Within r2SCAN meta-GGA, Co₆₂Si₁₀B₂₈ glass (at.%) (remark: a learned potential made the glass) is found to have a c_v (harmonic, 500 K) of 0.544 J/(g K) and a c_v (harmonic, 600 K) of 0.557 J/(g K).
Within r2SCAN+rVV10, amorphous Ga16Se84 (remark: a learned potential made the glass) is found to have a c_v (harmonic, 500 K) of 0.316 J/(g K) and a c_v (harmonic, 600 K) of 0.318 J/(g K).
amorphous Si71B21Ca8 oxide was studied in r2SCAN+rVV10 (remark: a learned potential made the glass; the cells have voids), where its c_v (harmonic, 500 K) equals 0.996 J/(g K) and its c_v (harmonic, 600 K) equals 1.07 J/(g K).
Within r2SCAN+rVV10, amorphous Ge₉Sb₁₇Se₇₄ (at.%) (remark: a learned potential made the glass) is found to have a c_v (harmonic, 500 K) of 0.286 J/(g K) and a c_v (harmonic, 600 K) of 0.288 J/(g K).
amorphous Hf59Si23Y18 oxide was studied in r2SCAN+rVV10 (remark: a learned potential made the glass), where its c_v (harmonic, 100 K) equals 0.137 J/(g K), its c_v (harmonic, 150 K) equals 0.205 J/(g K), its c_v (harmonic, 200 K) equals 0.259 J/(g K), its c_v (harmonic, 250 K) equals 0.301 J/(g K), its c_v (harmonic, 300 K) equals 0.332 J/(g K) and its c_v (harmonic, 400 K) equals 0.374 J/(g K).
Fe₃₉Co₃₁B₃₀ glass (at.%) was studied in r2SCAN meta-GGA (remark: a learned potential made the glass), where its c_v (harmonic, 100 K) equals 0.222 J/(g K), its c_v (harmonic, 150 K) equals 0.329 J/(g K), its c_v (harmonic, 200 K) equals 0.400 J/(g K), its c_v (harmonic, 250 K) equals 0.447 J/(g K), its c_v (harmonic, 300 K) equals 0.479 J/(g K) and its c_v (harmonic, 400 K) equals 0.517 J/(g K).
amorphous As₄₀Te₁₇Se₄₃ (at.%) was studied in r2SCAN+rVV10 (remark: a learned potential made the glass), where its c_v (harmonic, 100 K) equals 0.211 J/(g K), its c_v (harmonic, 150 K) equals 0.247 J/(g K), its c_v (harmonic, 200 K) equals 0.264 J/(g K), its c_v (harmonic, 250 K) equals 0.273 J/(g K), its c_v (harmonic, 300 K) equals 0.279 J/(g K) and its c_v (harmonic, 400 K) equals 0.284 J/(g K).
Within r2SCAN+rVV10, amorphous Al₀.₆Si₀.₄O₀.₆₈N₀.₆₈ (remark: a learned potential made the glass) is found to have a c_v (harmonic, 100 K) of 0.196 J/(g K), a c_v (harmonic, 150 K) of 0.361 J/(g K), a c_v (harmonic, 200 K) of 0.510 J/(g K), a c_v (harmonic, 250 K) of 0.637 J/(g K), a c_v (harmonic, 300 K) of 0.741 J/(g K) and a c_v (harmonic, 400 K) of 0.892 J/(g K).
Within r2SCAN+rVV10, amorphous Ge₂₃Se₇₇ (at.%) (remark: a learned potential made the glass) is found to have a c_v (harmonic, 100 K) of 0.218 J/(g K), a c_v (harmonic, 150 K) of 0.262 J/(g K), a c_v (harmonic, 200 K) of 0.284 J/(g K), a c_v (harmonic, 250 K) of 0.296 J/(g K), a c_v (harmonic, 300 K) of 0.304 J/(g K) and a c_v (harmonic, 400 K) of 0.311 J/(g K).
amorphous (SiO₂)₀.₆₇₁(Al₂O₃)₀.₀₉₂(TiO₂)₀.₁₇₃(B₂O₃)₀.₀₆₄ was studied in r2SCAN+rVV10 (remark: a learned potential made the glass; the cells have voids), where its c_v (harmonic, 100 K) equals 0.268 J/(g K), its c_v (harmonic, 150 K) equals 0.418 J/(g K), its c_v (harmonic, 200 K) equals 0.545 J/(g K), its c_v (harmonic, 250 K) equals 0.651 J/(g K), its c_v (harmonic, 300 K) equals 0.739 J/(g K) and its c_v (harmonic, 400 K) equals 0.872 J/(g K).
Within r2SCAN+rVV10, amorphous Se₈₀Ge₁₀Te₁₀ (remark: a learned potential made the glass) is found to have a c_v (harmonic, 500 K) of 0.295 J/(g K) and a c_v (harmonic, 600 K) of 0.296 J/(g K).
amorphous Co78Fe11Zr11 was studied in r2SCAN meta-GGA (remark: a learned potential made the glass), where its c_v (harmonic, 100 K) equals 0.230 J/(g K), its c_v (harmonic, 150 K) equals 0.304 J/(g K), its c_v (harmonic, 200 K) equals 0.341 J/(g K), its c_v (harmonic, 250 K) equals 0.360 J/(g K), its c_v (harmonic, 300 K) equals 0.372 J/(g K) and its c_v (harmonic, 400 K) equals 0.384 J/(g K).